InGaZnO4 (space group P2/m), Mn on Ga's site, Ga and Zn ordered in rows, charge +1, spin 3/2, about Cs symmetry, nucleus: In with 6 O at 2.15 to 2.33 Å, 3.65 Å from the atom with the most spin / HSE (remark: the isotropic part lacks core polarization) / smallest-magnitude principal value of the ¹¹⁵In hyperfine tensor: 6.33 MHz / intermediate-magnitude principal value of the ¹¹⁵In hyperfine tensor: 6.43 MHz / largest-magnitude principal value of the ¹¹⁵In hyperfine tensor: 9.27 MHz
c-In2O3, sulfur substitutional on oxygen, charge +3, spin 1/2, about C1 symmetry, nucleus: In with 6 O at 2.11 to 2.22 Å, 4.84 Å from the atom with the most spin / HSE (remark: this charge is never the stable one; the isotropic part lacks core polarization) / smallest-magnitude principal value of the ¹¹⁵In hyperfine tensor: -67.4 MHz / intermediate-magnitude principal value of the ¹¹⁵In hyperfine tensor: -75.0 MHz / largest-magnitude principal value of the ¹¹⁵In hyperfine tensor: -76.2 MHz